DFT results

At the DFT (r2SCAN) level, CSi₃ (space group P3m1, #156) (+2.4% biaxial strain in the (0001) plane) shows a mean density of states in a window of roughly ±0.2 eV centred on EF of 0.086 states/eV per atom and a mean biaxial stress (tension positive) of 5.786 GPa.
According to DFT (LDA), ZrTe2 (space group P-3m1) has a mean density of states in a window of roughly ±0.2 eV centred on EF of 0.324 states/eV per atom and an average band velocity magnitude at EF of 5.361 10⁵ m/s.
According to DFT (r2SCAN), FeSi-type chromium monosilicide (+3% biaxial strain in the (001) plane, other dimensions held) has a mean density of states in a window of roughly ±0.2 eV centred on EF of 1.055 states/eV per atom, a strain energy per atom of 32.94 meV atom⁻¹ and a mean biaxial stress (tension positive) of 13.88 GPa.
According to DFT-PBEsol, a two-dimensional crystal of ZrSeTe has a mean density of states in a window of roughly ±0.2 eV centred on EF of 0.278 states/eV per atom and a mean 2D Young's modulus of 47.22 N/m.
According to DFT (LDA), Sn2CGe (space group P3m1) (remark: doubtful) has a mean density of states in a window of roughly ±0.2 eV centred on EF of 0.209 states/eV per atom and an average band velocity magnitude at EF of 4.266 10⁵ m/s.
At the AM05 level, a two-dimensional crystal of InSbSe₃ shows a mean density of states in a window of roughly ±0.2 eV centred on EF of 0.237 states/eV per atom.
According to DFT (r2SCAN), CuSn₂ZnO₄ (space group P4mm, #99) (at 2 GPa) has a mean density of states in a window of roughly ±0.2 eV centred on EF of 0.204 states/eV per atom.
At the DFT-PBEsol level, Mg2Cu3Ag (space group R-3m) shows a mean density of states in a window of roughly ±0.2 eV centred on EF of 0.411 states/eV per atom.
According to DFT-PBEsol, Ba2SrIrO6 (space group Fm-3m) (-1% uniaxial strain along [001]) (remark: not the ground state; doubtful) has a mean density of states in a window of roughly ±0.2 eV centred on EF of 0.883 states/eV per atom and a spin polarisation of the electronic states near the Fermi level of 27.27 %.
According to DFT-PBEsol, BP (space group Fm-3m) has a mean density of states in a window of roughly ±0.2 eV centred on EF of 0.375 states/eV per atom, an average band velocity magnitude at EF of 10.99 10⁵ m/s, an isotropic shear modulus μ (Hill approximation) of 47.60 GPa, a VRH Young's modulus of 130.6 GPa, an elastic tensor component C11 of 218.6 GPa and an elastic tensor component C12 of 145.3 GPa. Experimentally, BP (F-43m) has a shear modulus of 136 GPa and a Young's modulus of 324 GPa.
At the BLYP level, a sheet of SnZrSe2Te2 shows a mean density of states in a window of roughly ±0.2 eV centred on EF of 0.341 states/eV per atom.
According to DFT-PBEsol, TaNiAgZn (space group P4mm, #99) (at 8 GPa) has a mean density of states in a window of roughly ±0.2 eV centred on EF of 0.735 states/eV per atom.
At the DFT-PBEsol level, LaIr2Si2 (space group P4/nmm) (+1% uniaxial strain along [001]) (remark: doubtful) shows a mean density of states in a window of roughly ±0.2 eV centred on EF of 0.608 states/eV per atom.
According to DFT (r2SCAN), HfTiN₂ (space group P6̄m2, #187) (+2.25% shear strain between [11-20] and [1-100]) has a mean density of states in a window of roughly ±0.2 eV centred on EF of 0.277 states/eV per atom, a strain energy per atom of 3.169 meV atom⁻¹ and a shear stress component of 4.327 GPa.
At the DFT-PBE level, SiGe (space group Iba2) (+3.6% biaxial strain in the (001) plane, other dimensions held) shows a mean density of states in a window of roughly ±0.2 eV centred on EF of 0.119 states/eV per atom.
At the LDA (VWN) level, NbMoCo6 (space group P-6m2) (-1.5% uniaxial strain along [0001]) (remark: doubtful) shows a mean density of states in a window of roughly ±0.2 eV centred on EF of 1.034 states/eV per atom.
At the DFT (LDA) level, nickeline (nickel arsenide) (space group P6₃/mmc, #194) shows a mean density of states in a window of roughly ±0.2 eV centred on EF of 0.546 states/eV per atom.
According to DFT-PBEsol, SnReS₄ (space group P6̄m2, #187) has a mean density of states in a window of roughly ±0.2 eV centred on EF of 0.389 states/eV per atom.
According to DFT (r2SCAN), a two-dimensional crystal of Ge₂PbC₃ has a mean density of states in a window of roughly ±0.2 eV centred on EF of 0.158 states/eV per atom.
At the DFT-PBEsol level, Ga2PC2 (space group I4/mmm) shows a mean density of states in a window of roughly ±0.2 eV centred on EF of 0.356 states/eV per atom.
According to WC, WMo (space group Imma) (-2.4% uniaxial strain along [010]) has a mean density of states in a window of roughly ±0.2 eV centred on EF of 0.520 states/eV per atom.
According to DFT-PBEsol, infinite-layer CaFeO₂ (space group P4/mmm, #123) (on the lattice of CaCuO2) has a mean density of states in a window of roughly ±0.2 eV centred on EF of 0.458 states/eV per atom, an average band velocity magnitude at EF of 3.659 10⁵ m/s, a spin polarisation of the electronic states near the Fermi level of -59.20 %, an isotropic shear modulus μ (Hill approximation) of 79.89 GPa, a VRH Young's modulus of 195.6 GPa and an elastic tensor component C12 of 89.84 GPa.
At the DFT (r2SCAN) level, L12 scandium trialuminide (space group Pm3̄m, #221) (on the lattice of ScGa3) shows a mean density of states in a window of roughly ±0.2 eV centred on EF of 0.285 states/eV per atom.
According to DFT-PBEsol, Hf₃Nb₃C₄ (space group P3m1, #156) has a mean density of states in a window of roughly ±0.2 eV centred on EF of 0.589 states/eV per atom.